compound & case & theory & TS distance between the N and Ga atoms that become bonded [Å] & TS distance between the H and N atoms that become bonded [Å] & d(N–H) at the TS (bond cleaved) [Å] & minimum possible magnitude of the imaginary frequency at the saddle point [cm^-1] \\
\hline
clean GaN(10-10) & reaction N2H4(g) → N2H3* + H* (dissociative adsorption; N2H3 goes to the Ga atom and H to the N atom) at two top atoms that face each other across a trough (bare Ga and bare N), 1.32 nm² cell & r²SCAN+rVV10 & 2.06 & 1.37 & 1.28 & 1148 \\